Q: What does r²SCAN+U give for CuCo₃O₄ (C2/m)?
A: The volume per atom is 9.7 Å3/atom.

Q: What does DFT (r2SCAN) give for Sm₃WO₆(BO₃) (P6₃) (remark: without LO-TO splitting)?
A: The maximum zone-center phonon frequency (no LO-TO splitting) is 1329 cm⁻¹.

Task: estimate the a symmetry test for piezoelectricity result for TiSnO4 (P2/c).
Answer: highest thin-film figure of merit for energy harvesting (e31,f²/ε) 0.0 GPa, piezoelectric d coefficient for hydrostatic loading 0.0 pC/N, largest shear piezoelectric strain constant 0.0 pC/N and max. thickness-shear k² 0.0 %

Task: estimate the DFT (r2SCAN) result for Sn5SiO4(PO4)2 (Iba2).
Answer: high-frequency dielectric constant ε∞ (r2SCAN) 3.82

Q: What does r²SCAN+rVV10, averaged at 300 K give for Ag₂InAlTe₄ (I-4)?
A: The mean hole effective mass mh* is 0.61 m_0.

Q: What does PBEsol, Reuss's bound at 300 K give for Ti₂BC (R-3m)?
A: The bulk modulus in the Reuss approximation at 300 K calculated with the PBEsol functional is 181 GPa.

Q: What does DFT (r2SCAN) give for TaO₂ (P2₁/c)?
A: The net spin moment is 0.00 μB per atom.

Q: What does DFT (r2SCAN) give for BiSbSe₂S (P3m1)?
A: The optical dielectric constant is 14.78.

Task: estimate the DFT (r2SCAN) result for B2 TmMg (remark: 4f moments left out).
Answer: net spin moment 0.00 μB per atom

Q: What does DFT (r2SCAN) give for Cs₂AgGeCl₅ (C2/m)?
A: The smallest splitting between the lowest and next conduction bands near the conduction band minimum is 0.72 eV, the closest approach in energy of the top valence band to the next lower band around the VBM is 0.01 eV, the absolute CBM offset between spin channels is 0.00 eV and the abs(Ev↑ − Ev↓) is 0.00 eV.

Task: estimate the r²SCAN+rVV10 result for K₂SiSb₂ (Ibam).
Answer: net spin moment 0.00 μB per atom

Q: What does hybrid DFT (HSE06) give for δ-AlO(OH) (Pmn2₁)?
A: The computed band gap is 7.90 eV.

Task: estimate the DFT (r2SCAN) result for YBeB (P-6m2).
Answer: volume per atom 14.2 Å3/atom

Q: What does DFT (r2SCAN) give for NaTaS3 (Pnma)?
A: The averaged effective mass of the heavier carrier type (electron or hole) is 0.47 m_0.

Q: What does DFT (r2SCAN) give for HgBC₄N₄ (R-3)?
A: The net spin moment is 0.00 μB per atom.

Task: estimate the DFT (r2SCAN) result for Ca2BN2(N3) (R-3m).
Answer: computed minimum direct energy gap 3.01 eV

Task: estimate the r²SCAN+rVV10 result for Eu2SnCl6 (P-3m1).
Answer: computed band gap 0.64 eV

Q: What does DFT (r2SCAN) give for ZrPd₂Ge₂ (I4/mmm)?
A: The E_form is -0.59 eV/atom.

Task: estimate the rev-vdW-DF2 result for ordered K₀.₂₅Na₀.₇₅H (Pm-3m).
Answer: crystal density 1.42 g/cm³ and energy relative to the most stable decomposition products 47 meV/atom

Q: What does DFT-PBEsol give for Ba2ZnBi2 (Ibam)?
A: The crystal density is 6.92 g/cm³.

Q: What does r²SCAN, averaged at 300 K give for NaBiO₂ (C2/c)?
A: The mean hole effective mass mh* is 0.84 m_0.

Q: What does r²SCAN+rVV10 give for ZnSe₈ (C2)?
A: The E_form is -0.08 eV/atom.

Q: What does r²SCAN+rVV10 give for NaAl₂Se₃I (Cm) (remark: without LO-TO splitting)?
A: The maximum zone-center phonon frequency (no LO-TO splitting) is 411 cm⁻¹.

Q: What does Boltzmann equation in r²SCAN give for Ba3Zr2O7 (I4/mmm) (temperature: 300)?
A: The Tr(κL)/3 (r2SCAN, T = 300 K) is 3.42 W m⁻¹ K⁻¹, the worst-direction phonon thermal conductivity kph at 300 K (Boltzmann transport, r2SCAN) is 2.25 W m⁻¹ K⁻¹, the r2SCAN Boltzmann-transport lattice thermal conductivity anisotropy (highest/lowest direction) at 300 K is 1.78, the average phonon linewidth-to-frequency ratio at 300 K from the Boltzmann transport equation with r2SCAN is 4.0 % and the relative coherence contribution to the lattice thermal conductivity at 300 K (BTE, r2SCAN) is 13 %.